First-principles data

When HfGeSn2Se8 [P-1, triclinic] is calculated with HSE06+D3(BJ) (remark: doubtful), the calculated E_gap is 0.30 eV.